DFT results

1. Nb3Pt/amorphous SiO2 stack: r2SCAN with HSE06 band edges (remark: a learned potential made the glass; doubtful) Schottky barrier height for holes 5.114 eV
2. Cl_i at the TiN(001)/Si(001) interface, at a coverage of 1.35 × 10¹⁴ atoms cm⁻²: HSE (remark: a lone dopant may differ; an idealized interface; the same calculation in r2SCAN failed its lab check) n-type SBH 1.00 eV, Schottky barrier height to p-type material, φBp 0.15 eV
3. FeCo(110)/SrRuO3(100) stack: r2SCAN+rVV10 ideal work of separation (W_sep) 2.59 J/m², minimum distance across the interface d_min 1.91 Å, interfacial contact potential 0.14 eV
4. GaN channel with an amorphous B0.5Hf0.5O1.07N0.46 dielectric: r²SCAN (remark: a learned potential made the glass) volumetric mass density of the gate dielectric 5.976 g cm⁻³, ε∞ of the gate dielectric 3.678
5. GaAs(001)–Cu interface: r2SCAN with HSE06 band edges (remark: this method failed a lab check: a barrier's change between two contacts on one III–V crystal; this method failed a lab check: a barrier's change between two nitrides or other such compounds on Si or Ge) Schottky barrier height for electrons 0.70 eV, Schottky barrier height for holes 0.52 eV [expt.: Cu on GaAs: Schottky barrier for electrons 0.82 eV (300 K), Schottky barrier for holes 0.45 eV (p-type, I-V)]
6. wolframite-structured MgWO4(−111)–Tl(0001) interface: r2SCAN+rVV10 with HSE06 band edges Schottky barrier height for electrons 0.46 eV
7. WSi2(101)/CuGaS2(110) stack: r2SCAN+rVV10 minimum distance across the interface d_min 2.14 Å, interface dipole barrier 0.55 eV
8. AgScSe2(10-14)/Cd2GeAs4(001) stack: r2SCAN+rVV10 ideal work of separation (W_sep) 0.70 J/m², minimum distance across the interface d_min 2.61 Å, interface dipole barrier 0.29 eV
9. Cu(111)/MoTe2 monolayer: r2SCAN+rVV10 with HSE06 band edges (remark: this method failed a lab check: a barrier's change between two contacts, against spectra) Schottky barrier height for electrons 0.556 eV, Schottky barrier height for holes 0.82 eV
10. diamond(111)–ReO3 interface: r²SCAN interfacial energy 1.86 J/m²
11. crystalline Rh3Pt/amorphous HfO2 stack, with 4.5 interfacial O atoms per nm²: r²SCAN (remark: a learned potential made the glass; this method failed its lab check) effective workfunction Φ_eff 5.597 eV
12. Ge0.125Si0.875/Si heterojunction, strained to Si (110): HSE06 + SOC conduction-band offset (Si minus Ge0.125Si0.875) -0.032 eV, valence-band offset (Ge0.125Si0.875 minus Si) 0.139 eV, theoretical bandgap of Ge0.125Si0.875 1.016 eV, theoretical bandgap of Si 1.123 eV
13. CoSn(10-10)/AgAlO2(11-20) stack: r2SCAN+rVV10 (remark: this method failed a lab check: work of separation) ideal work of separation (W_sep) 1.35 J/m²
14. Mo0.25W0.75Se2 on HfSe2: HSE06 with r2SCAN's spin-orbit shift theoretical bandgap of HfSe2 1.132 eV, theoretical bandgap of Mo0.25W0.75Se2 1.741 eV
15. 6H-SiC(0001)–TiC interface: r²SCAN interfacial energy 1.09 J/m²
16. NbP(103)/Bi4Ge3O12(110) stack: r2SCAN+rVV10 (remark: this method failed a lab check: work of separation) ideal work of separation (W_sep) 1.07 J/m²
17. hexagonal MoS2(0001)/MgO2H2(0001) heterostructure: r2SCAN+rVV10 with HSE06 band edges valence-band offset (MoS2 minus MgO2H2) 0.28 eV, conduction-band offset (MoS2 minus MgO2H2) -4.82 eV
18. AgCu2PS4(010)/LiO(10-10) stack: r2SCAN+rVV10 ideal work of separation (W_sep) 0.24 J/m², minimum distance across the interface d_min 2.50 Å, interface dipole barrier 0.19 eV
19. C substituting for Ge at the NiGe(001)/Ge(001) interface, at a coverage of 1.03 × 10¹⁴ atoms cm⁻²: r²SCAN (remark: another sort of site lies lower; the Fermi level reaches a band edge; an idealized interface; this method failed its lab check) change in n-type Schottky barrier height (doped − undoped) -0.06 eV
20. BaHBr(001)/YOF(0001) heterostructure: r2SCAN+rVV10 with HSE06 band edges valence-band offset (BaHBr minus YOF) 1.71 eV, conduction-band offset (BaHBr minus YOF) -0.87 eV
21. PdCoO2(0001)/Al4CO4(110) contact: r2SCAN+rVV10 with HSE06 band edges (remark: this method failed a lab check: a barrier's change between two metals on one substrate) Schottky barrier height for electrons 3.42 eV, Schottky barrier height for holes 1.79 eV
22. W_Ti at the TiC(111)/4H-SiC(0001) interface, at a coverage of 3.05 × 10¹⁴ atoms cm⁻²: r²SCAN (remark: an idealized interface; this method failed its lab check on Si and Ge) energy on the Ti site in the first atomic layer of TiC relative to the main interface site 0.38 eV, energy difference (Ti site in the 3rd atomic plane of TiC minus main interface site) 0.00 eV, substitutional impurity energy on the titanium site in the bulk region of TiC, referenced to the principal interface site 0.17 eV
23. amorphous SiO2/largely crystalline HfO2 with an oxide layer whose cations are 50% Ge and 50% Pm: r²SCAN (remark: a learned potential made the glass) ΔVT -0.233 V, added stack thickness Δt 2.651 Å, formation energy per cation from the crystalline oxide -0.118 eV
24. C2/m Ni3Sn4(20-1) on C2/c LuNbO4(010): r2SCAN+rVV10 with HSE06 band edges (remark: this method failed a lab check: a barrier's change between two metals on one substrate) Schottky barrier height for electrons 0.56 eV, Schottky barrier height for holes 4.65 eV